DFT results

TaLaN2Se in P4mm
functional: DFT (PBEsol)
conduction-band effective mass: 0.45 m_e

KGaH2 in Cmcm
functional: TM
conduction-band effective mass: 0.14 m_e